1. isolated K⁰–Sr⁰ atom pair, lowest-energy electronic solution found: scalar-relativistic r2SCAN highest occupied orbital energy (0.6 Å apart) -2.68 eV, highest occupied orbital energy (0.7 Å apart) -2.68 eV, highest occupied orbital energy (0.8 Å apart) -2.56 eV, highest occupied orbital energy (0.9 Å apart) -2.94 eV, highest occupied orbital energy (1 Å apart) -3.79 eV, highest occupied orbital energy (1.1 Å apart) -3.18 eV
2. reaction Mo(N(CH3)2)(NH2)* + H* → Mo(NH2)* + HN(CH3)2* on Mo/N-terminated β-Mo2N(001): RPBE//rev-vdW-DF2 (remark: the saddle is only one stage's, and another may be higher; DFT didn't follow the whole path) activation barrier from the separately adsorbed reactants 1.55 eV
3. Si(111) with a single hydrogen atom chemisorbed on each first-layer silicon atom, etch step (*Si)3Si• + COF2(g) → (*Si)3SiF + COF(g) (the dangling bond taking F from COF2), simulation cell of 1.15 nm²: HSE06-D3(BJ)//r2SCAN+rVV10 with a ωB97M-V cluster correction (remark: r2SCAN+rVV10 missed its lab check on barriers; a lower path may exist; semilocal DFT tends to lower or remove radicals' barriers) activation barrier (from the adsorbed state) 1.46 eV, transition-state energy (relative to the separated reactants) 1.29 eV, reverse barrier (from the adsorbed products) 1.98 eV, overall barrier (largest rise from any state to a later one, desorption included) 1.46 eV
4. first transition state in the aqueous cleavage of the Si-C bond of Si(OH)3-C≡CH (a cluster model of a low-k film, as made or after a plasma) by F⁻, 3 further explicit waters, etchant at 1 mol/L, associative path; at this point: Si-F forms: ωB97M-V/SMD//B3LYP-D4 Si-C Wiberg bond order (bond to the leaving group) 0.71, intrinsic atomic orbital charge on the central Si 1.78 e, intrinsic atomic orbital charge on the leaving C -0.45 e, Si-F Wiberg bond order (forming bond) 0.21
5. the gas-phase dissociation IrOCl3 → IrCl3 + O: PBE0-D3(BJ)//ωB97X-D3(BJ) (remark: not checked against measurements) bond dissociation energy at 0 K 3.76 eV
6. amorphous Al2O3 with 7.2 F per nm², C atom (bonded to H and 3 F) of intact adsorbed CHF3, coverage 0.90 per nm²: r2SCAN ΔSCF on r2SCAN+rVV10 geometries (remark: not checked against measurements; one small patch, and a learned potential made the glass; the surface is metastable, as it has a lower form; less sure, as electrons probably drifted into a level that the hole pulls down) core-level C 1s binding-energy shift (relative to C bonded to H and 3 F in gaseous CHF3) 0.23 eV, final-state (screening) part of the C 1s shift (relative to C bonded to H and 3 F in gaseous CHF3) -1.13 eV
7. gas-phase reaction HMe-amd → CH3NC(CH3)NH + CH3, HMe-amd: N,N'-dimethylacetamidine: rev-vdW-DF2//PBE0-D3(BJ) (remark: not checked against measurements) reaction enthalpy at 298 K 325.7 kJ/mol
8. gas-phase dissociative electron attachment e⁻ + GaCl2(NMe3) → GaCl(NMe3)⁻ + Cl: PBE0-D3(BJ)//ωB97X-D3(BJ) (remark: not checked against measurements) thermochemical threshold energy at 0 K 2.70 eV
9. c-boron arsenide, point defect Se<sub>As</sub>, charge state +1: DFT (r2SCAN) displacement of Se from the lattice site 0.00 Å
10. a Ga vacancy with added H near the interface of amorphous HfO2 on amorphous InGa3Zn2O8, 3.0 Å into the amorphous InGa3Zn2O8 from interface 1: DFT (r2SCAN) (remark: one site in one model; the glass itself may hold the carrier; the passivant doesn't stay bonded at the defect; includes a wider rearrangement of the stack; its depth differs with its charge; the same calculation in HSE06 missed its lab check) transition level above valence band of amorphous InGa3Zn2O8 (+1/-2) 1.10 eV
11. decomposition of surface-bound H<sub>2</sub> to 2 surface-bound hydrogen atoms on Rh(111) already carrying 7.0 Cl per nm², in-plane cell area 1.01 nm²: rev-vdW-DF2 H-H distance in the transition state (breaking bond) 1.15 Å, magnitude of the transition state's imaginary frequency (rigid slab) 724 cm-1, net Bader charge on the adsorbate in the transition state 0.03 e, zero-point correction to the forward barrier -0.01 eV
12. otherwise unpassivated GaN(10-10) surface, reaction CH3* + H* → CH4(g) (recombinative desorption) at two bonded surface atoms (Sc-CH3 and N-H), A = 1.32 nm² per surface cell: HSE06-D3(BJ)//r2SCAN+rVV10 (remark: r2SCAN+rVV10 missed its lab check on barriers) activation barrier 1.07 eV